added fluorine atom in amorphous W₂N, averaged over the simulated samples by r2SCAN meta-GGA (remark: not checked against measurements; a cell of the glass isn't fully settled; leaves out a cell with no converged saddle; a learned potential made the glass) → zero-point correction to the activation energy of permeation (from F2 gas) 0.02 eV
an extra O atom in amorphous Ti37Al27C36, mean over cells by r2SCAN meta-GGA (remark: not checked against measurements; a learned potential made the glass) → zero-point correction to the activation energy of permeation (from triplet O2 gas) 0.02 eV
added fluorine atom in amorphous WSi₂, averaged over the simulated samples by r2SCAN meta-GGA (remark: not checked against measurements; a cell of the glass isn't fully settled; an unconverged hop may be higher; a learned potential made the glass) → zero-point correction to the activation energy of permeation (from F2 gas) 0.01 eV